HfGa$_{2}$Sr$_{3}$O$_{8}$ (space group P-3m1, No. 164) by r2SCAN -> energy separation ΔE to the next valence band 0.00 eV